Computed values

[harmonic transition-state theory on optB88-vdW//rev-vdW-DF2] CH2NH2(a) → CHNH2(a) + H(a) on the Ni(111) facet (remark: the same calculation in rev-vdW-DF2 missed its lab check on barriers): log10 of the forward rate coefficient in s⁻¹ at 200 °C = 6.9, log10 of the forward rate coefficient in s⁻¹ at 300 °C = 7.9, log10 of the forward rate coefficient in s⁻¹ at 400 °C = 8.7, log10(k_rev/s⁻¹) at 300 °C, per site at unit coverages = 7.8
[PBEsol (partly with r2SCAN force constants) + T-matrix and Boltzmann transport] 3C-SiC, P replacing Si, N_defect = 1e20 cm^-3, charge state +1, free-carrier scattering omitted (remark: the same calculation in r2SCAN missed its lab check on dopants that give free carriers): average inverse relaxation time for phonon-defect scattering at 2 THz (mass term only) = 0.00082 ns⁻¹, average inverse relaxation time for phonon-defect scattering at 3 THz (mass term only) = 0.0046 ns⁻¹, average inverse relaxation time for phonon-defect scattering at 4 THz (mass term only) = 0.017 ns⁻¹, average inverse relaxation time for phonon-defect scattering at 6 THz (mass term only) = 0.13 ns⁻¹, average inverse relaxation time for phonon-defect scattering at 8 THz (mass term only) = 0.82 ns⁻¹, average inverse relaxation time for phonon-defect scattering at 12 THz (mass term only) = 1.7 ns⁻¹
[optB88-vdW//rev-vdW-DF2] the reaction SiHCH2CHCH2* → SiCH2CHCH2* + H* on Si-terminated MnP-type RhSi(011) (axes b < a < c) (remark: the same calculation in rev-vdW-DF2 missed its lab check; the saddle has no imaginary mode on a rigid slab): activation energy from the adsorbed reactant = 0.50 eV
[BEEF-vdW on rescaled rev-vdW-DF2 geometries] C in place of one Ti atom 1.3 Å below the Al-terminated γ-TiAl(110) surface, indices of the four-atom cell, C relaxes off the site (remark: the same calculation in rev-vdW-DF2 missed its lab check on pure metals; metastable, as a structure with a displaced host atom lies lower): energy cost of replacing one titanium atom by carbon, relative to gaseous CH4 less 2 H2 and to solid titanium = 2.99 eV, impurity segregation energy, E(this site) − E(same site type 4.2 Å deep) = 0.18 eV
[B3LYP-D4/C-PCM] first transition state in the aqueous cleavage of the Si-O bond of Si(CH3)2F-OSiH3 (a cluster model of a low-k organosilicate) by H3PO4, 3 further explicit waters, etchant at 1 mol/L, associative path; at this point: Si-O forms: Si-O bond distance (bond to the leaving group) = 1.700 Å, absolute value of the imaginary frequency = 67 cm^-1, incipient Si–O bond length = 2.269 Å, angle of the bond being formed to the leaving-group bond = 83 deg
[rev-vdW-DF2] Zn(C2H5)F(a) → Zn(C2H5)(a) + F(a) on the Ir(111) facet (remark: this method missed its lab check; no saddle was found on the path; the top lies below the separated reactants or products): Ea along the proposed path (from the adsorbed reactant) = 0.12 eV, peak energy of the proposed reaction pathway with respect to the gaseous reactant = -1.21 eV
[r2SCAN with HSE06 band edges + a polaron self-interaction correction] cubic Y2O3 (Ia-3, #206), Se replacing O (remark: a charge may not be stable; the host's gap may be too narrow; the carriers probably lie mostly on the host's atoms): (0/+1) CTL above the VBM = 1.96 eV, (0/+1) CTL below the CBM = 3.69 eV
[PBE0-D3(BJ)/SMD//B3LYP-D4 with no outer waters] the aqueous conversion of [VO(C2O4)(OH)(H2O)2] (distorted octahedral, singlet, ligand bound by 2 carboxyl O) to [VO(C2O4)(OH)(H2O)] (trigonal bipyramidal, singlet, ligand bound by 2 carboxyl O), balanced by liquid water; ligand, in any protonation state: oxalate (remark: not checked against measurements): ΔG° at 25 °C = -4.4 kJ mol⁻¹
[scalar-relativistic LDA] an isolated pair of neutral Na and Pd atoms, lowest electronic state found, spin-unrestricted (remark: unlike r2SCAN's): number of spin-up minus spin-down electrons with the atoms 0.35 Å apart = 1, number of spin-up minus spin-down electrons with the atoms 0.6 Å apart = 3
[transition-state theory on optB88-vdW//r2SCAN+rVV10] amorphous Ta2O5 with 4.7 OH per nm², (1-ethyl-1,4-cyclohexadiene)(ethylbenzene)ruthenium adsorbed, 1.27 nm² cell, gas at 10 Pa (remark: not checked against measurements; one patch of a glass that a learned potential made; the slab has a lower form): log₁₀ of the equilibrium fractional surface coverage of the undissociated molecule at 250 °C, reactions excluded = -0.2
[a collision-limit estimate on ωB97M(2)//PBE0-D3(BJ)] the gas-phase reaction Ba(tfac)2 → Ba(tfac) + tfac, tfac: trifluoroacetylacetonato (remark: not checked against measurements): log₁₀ of the upper-bound high-pressure-limit rate coefficient in s⁻¹ at 200 °C = -35.7, log₁₀ of the upper-bound high-pressure-limit rate coefficient in s⁻¹ at 300 °C = -25.9, log₁₀ of the upper-bound high-pressure-limit rate coefficient in s⁻¹ at 400 °C = -19.0
[harmonic transition-state theory on r2SCAN+rVV10//rev-vdW-DF2] the reaction RuOF2* → RuOF* + F* on Ru(0001) (remark: the same calculation in rev-vdW-DF2 missed its lab check on barriers; may be bound too weakly, as this method favours another spin): log10 of the forward rate coefficient in s⁻¹ at 200 °C = 10.1, log10 of the forward rate coefficient in s⁻¹ at 300 °C = 10.6, log10 of the forward rate coefficient in s⁻¹ at 400 °C = 11.0, log10(k_rev/s⁻¹) at 300 °C, per site at unit coverages = 8.5, log10 of the reactive sticking coefficient at 300 °C = 0.0
[PBEsol] (010)-oriented 180° domain boundary in polar orthorhombic HfO2, space group Pca2_1, unflipped tetragonal pattern, in-register polar layers, under 0% (a) and -3% (b) strain orthogonal to the polar axis (remark: not checked against measurements): domain-wall energy = 482.8 mJ/m², DW motion barrier for a uniform one-step displacement of the whole wall, O confined to its cation tetrahedron = 89.2 mJ/m², change of P across the DW, with O remaining inside its cation tetrahedron = 119.1 μC/cm²
[LAK on r2SCAN geometries] a-In–Ga–Zn–O with cation ratio In:Ga:Zn = 1:2:1, Zn atom (bonded to 5 O; 3.47 Å from the defect) at an O vacancy (charge +2; the missing O was bonded to 2 Ga and 1 Zn; nearest metals Zn at 2.2 Å, Ga at 2.3 Å, Ga at 2.6 Å, Zn at 3.3 Å and Zn at 3.5 Å) (remark: such values missed their lab check; a learned potential made the glass): ⁶⁷Zn NQCC (C_Q) = 16.1 MHz
[HSE06 on r2SCAN geometries] cadmium sulfide CdS (F-43m, #216), (111) lamella of four hexagonal-stacked layers, interface pair recurring every 54 Å (remark: not checked against measurements; a shift away from the gap comes only from the repetition): theoretical narrowing of the energy gap Eg = 0.008 eV, VBM shift relative to the perfect crystal = 0.021 eV, CBM shift relative to the perfect crystal = 0.014 eV
[rev-vdW-DF2//r2SCAN+rVV10] Si(001)-(2×1):H surface with SB steps of the rebonded type, bare only at the reaction site, reaction SiH4(g) → SiH3* + H* (dissociative adsorption) at two neighbouring rebonded atoms at a step's foot (bare Ge and bare Ge), lateral cell area of 4.73 nm² (remark: r2SCAN+rVV10 missed its lab check on barriers): activation energy with respect to the adsorbed reactant = 0.16 eV, TS energy vs. separated reactants = -0.29 eV, reverse activation energy = 1.54 eV